According to PBEsol on r2SCAN+rVV10 geometries, a free-standing brookite TiO2(001) slab with 6 cation layers (planes indexed in a 9.2 × 5.4 × 5.1 Å lattice, strained by +2% along both in-plane axes, bare surfaces) (remark: not checked against measurements; these methods wrongly put other TiO2 phases below rutile) has an energy relative to the bulk rutile (P42/mnm) phase without strain of 233.5 meV per cation and an energy of the equally strained crystal that it was cut from relative to the bulk rutile (P42/mnm) phase without strain of -18.9 meV per cation.